First-principles data

CaFeOS (Cmc21)
functional: HSE06
magnetic moment: 0.0 μB/atom

VPd3 (Pm-3m)
functional: r2SCAN+SOC
magnetic moment: 0.3 μB/atom

CsNaMoCl6 (P312), (0001)-plane biaxial strain: +2.4%, cell clamped out of plane
functional: HSE06
magnetic moment: 0.2 μB/atom

MgMn3SeTe3 (C2)
functional: LC-ωPBE
magnetic moment: 0.0 μB/atom

PrAuSi (P63mc)
functional: optPBE-vdW
magnetic moment: 0.7 μB/atom

La2Co2GeSi (P4mm)
functional: HSE06
remark: doubtful: it relaxed to a cell whose proportions differ from the given one's by over 8%
magnetic moment: 0.6 μB/atom

NbWMoO9 (P3m1)
functional: HSE06
magnetic moment: 0.1 μB/atom

vanadium dichloride (C2/m), sheared by +4.5% between the [010] and [001] axes
functional: LDA
magnetic moment: 0.0 μB/atom